First-principles data

Compound  Space group  Case  expt.  Functional  Remark  Effective mass of electrons [m_e]
La4Y2O9  C2/m  at 15 GPa  -  LDA (VWN)  -  1.12
Sn2LaNaO6  P4/mmm  -  -  DFT (PBEsol)  -  0.22
AlGa4In3Se8  P3m1  +1% uniaxial deformation along [1-100]  -  PBE+D3(BJ)  -  0.10
wurtzite CdS  P63mc  on the lattice of HgS  unstrained CdS (wurtzite, P63mc): electron mass 0.21 m_e (300 K)  r2SCAN meta-GGA  -  0.15
B6N5P  Cm  (010) plane strained biaxially by -1%  -  DFT (PBEsol)  -  0.42
CdCaS2O8  Amm2  -1.2% uniaxial deformation along [100]  -  DFT-LDA  -  0.52
Sn2PbBaO6  P4/mmm  +1% [001] uniaxial strain, lateral dimensions fixed  -  DFT (PBE)  -  0.20
In3AlO6  R3  -  -  DFT (PBE)  -  0.21
InGaAlAs3  Imm2  -  -  MS2  -  0.07
Sn2GeSiO8  I-4  -  -  DFT (PBEsol)  -  0.21
MoWS3Se  -  free-standing 2D crystal, uniaxial ΔL/L_0 = +1.6% along the in-plane direction orthogonal to a shortest lattice vector  -  DFT (PBEsol)  -  0.40
YAlO3  Imma  -  -  WC  -  0.77
BaCaTi2O6  P4mm  -  -  DFT (PBE)  doubtful  0.71
ordered Ge0.5Si2.5N4  I-4  (110) plane strained biaxially by -2%  -  r2SCAN meta-GGA  -  0.63
LiGaSe2  I-42d  -  -  r2SCAN meta-GGA  -  0.28
ordered Hf0.25Zr0.75O2  P-4m2  -  -  r2SCAN+rVV10  -  0.89
In2GaAl2P5  R3m  -  -  WC  -  0.13
GeLaYO4  I4mm  -  -  DFT (PBE)  doubtful  0.70
Ge2SSe  Pmn21  -  -  r2SCAN meta-GGA  -  0.28
AgK5Se3  P-62m  -  -  MS2  -  0.30
LuSi2TaO8  I-4m2  -  -  DFT (PBE)  -  1.83
Si2CN4  Aea2  +3.6% (001) biaxial strain, out-of-plane dimension fixed  -  PBE+D3(BJ)  -  1.06
Sc2InN3  P-3m1  -  -  DFT (PBEsol)  -  0.52
bismuth bromide  P6322  (0001) plane strained biaxially by -4.5%  -  rev-vdW-DF2  -  0.57